Q: What does mBJ give for Ga₂AlPAs₂ (space group P3m1, no. 156) (+1.5% (0001) biaxial strain)?
A: The calculated band gap is 1.86 eV.

Task: estimate the hybrid DFT (HSE06) result for Ti₃SnC (space group Pm3̄m, no. 221) (remark: without LO-TO splitting).
Answer: highest zone-center phonon frequency 629 cm-1

Q: What does DFT (r2SCAN) give for MgInBr₂Cl (space group P4/mmm, no. 123) ([110] axis strained uniaxially by +1%)?
A: The volume is 28.0 Å³/atom.

Q: What does hybrid DFT (HSE06) give for ScCo₃B (space group Pm3̄m, no. 221) (remark: doubtful)?
A: The formation energy is -0.30 eV/atom.

Task: estimate the WC result for BaCaCu₂Ag₂ (space group P3̄m1, no. 164).
Answer: calculated band gap 0.00 eV

Q: What does PET-OMAD-S+D3(BJ) (machine-learned potential) give for SrAg₂Se₂ (space group I4/mmm, no. 139)?
A: The volume is 21.4 Å³/atom.

Task: estimate the DFT (PBEsol) result for InGa₃AsSb₃ (space group R3m, no. 160) (-4.5% (0001) biaxial strain).
Answer: density of states within about 0.2 eV of the Fermi level 0.116 states/eV per atom, energy relative to the unstrained cell 41.91 meV/atom and mean in-plane stress, positive in tension -5.438 GPa

Task: estimate the DFT (r2SCAN) result for HfTiP (space group P4/nmm, no. 129).
Answer: lattice constant a 3.642 Å, lattice constant c 7.227 Å, density 8.915 g/cm³, mean distance to the nearest neighbour 2.619 Å and mean distance from Hf to its 5 nearest neighbours 2.705 Å

Task: estimate the SCAN+rVV10 result for CdI2-type titanium ditelluride ([11̄00] axis strained uniaxially by +1%).
Answer: density of states within about 0.2 eV of the Fermi level 0.434 states/eV per atom, mean Fermi velocity 4.025 10⁵ m/s, energy relative to the unstrained cell 0.306 meV/atom and uniaxial stress, positive in tension 0.606 GPa

Task: estimate the WC result for Nb (space group Fddd) (-0.75% biaxial strain in the (010) plane).
Answer: density of states within about 0.2 eV of the Fermi level 1.099 states/eV per atom and mean Fermi velocity 5.691 10⁵ m/s

Task: estimate the r2SCAN+D3(BJ) result for Pt2Se3Te (space group P3m1) (+2% uniaxial strain along [1-100], other dimensions held).
Answer: lowest optical phonon at the zone centre (negative if imaginary) 30.24 cm⁻¹

Task: estimate the PET-OMat-S (machine-learned potential) result for ordered Sn₀.₂₅Si₀.₂₅Ge₀.₅ (space group P3m1, no. 156).
Answer: volume 25.9 Å³/atom